Simulation summary

| Formula | Space group | System | Method | Remark | Result |
|---|---|---|---|---|---|
| reznitskyite (CaMgVO4F) | - | Y_{Ca} center, substituted fraction x = 1/4 | r2SCAN+D3(BJ) | - | total spin moment per cell 1 μB; max. atomic spin moment ms 0.737 μB |
| tetragonal Mg-La-Zn compound Mg2LaZn2 | I4/mmm | (100)-oriented surface, 6.5 Å thin film | HSE12 | - | E_vac − EF 3.23 eV |
| ramsdellite TiO2 | Pnma | Cr substituting for Ti, 1 in 8 | optB88-vdW | - | calculated HOMO-LUMO energy gap ΔEHL 0.238 eV |
| tetragonal mercury zinc telluride (Hg3ZnTe4) | I-42m | (100)-oriented surface, 16.0 Å thin film | GAM | - | ionization potential (IP) 5.01 eV |
| cubic Mg-Zr-Pt-Pd compound MgZrPtPd | F-43m | In_{Mg} center, substituted fraction x = 1/8 | r²SCAN | - | lattice parameter along the a axis 6.522 angstrom; average distance from the impurity site to the 8 nearest atoms 2.868 angstrom; per-atom volume change ΔV/V0 0.495 % |
| orthorhombic calcium arsenide (CaAs2) | Pnma | (001)-oriented surface, 5.2 Å thin film | SevenNet-0 (machine-learned potential) | - | surface energy per unit area 0.54 J m⁻² |
| tetragonal barium calcium iridium nitride (BaCaIr2N2) | P-4m2 | Sr_{Ca} center, substituted fraction x = 1/4 | r2SCAN+D3(BJ)-ATM+SOC | doubtful: it includes the strain energy of another functional's geometry | energy of substitution 0.32 eV |
| B11 TiAg | P4/nmm | (101)-oriented surface, 10.8 Å thin film | LDA | doubtful | density of electronic states g(E) within roughly 0.2 eV on either side of the Fermi level 0.801 states/eV per atom |